Calculated properties

According to r²SCAN, a Ga atom (bonded to 4 O; 2.87 Å from the defect) at an O vacancy holding one H (charge -1; as H on metal; the missing O was bonded to 1 In, 1 Ga and 2 Zn; nearest metals Zn at 1.9 Å, Zn at 1.9 Å, In at 2.5 Å, Ga at 2.9 Å and In at 3.4 Å) in amorphous InGaZnO_x (In/Ga/Zn molar ratio 1/1/2) (remark: not checked against measurements; a learned potential made the glass; it may ionize in a larger cell; metals trap two of the electrons, and in HSE06 such forms are almost never as stable as charge +1; includes a lasting rearrangement of the glass; without the cell's charged background, about 0.2 eV higher per unit of positive charge; with the core hole its sign may differ) has a Ga 1s binding energy shift without final-state effects, relative to the Ga average in the defect-free film of 0.11 eV and a Ga 1s binding energy shift without final-state effects, relative to the same atom in the absence of the defect of 0.53 eV.